Calculated properties

Q: What does GGA-PBEsol give for LaHfAu2Ga2 (P-6m2)?
A: The C33 is 125.4 GPa, the C44 is 50.35 GPa, the ν$_{VRH}$ is 0.291, the longitudinal wave velocity of the polycrystalline aggregate is 3.922 km/s, the polycrystalline shear wave velocity is 2.128 km/s and the elastic Debye temperature θ$_D$ is 259.1 K.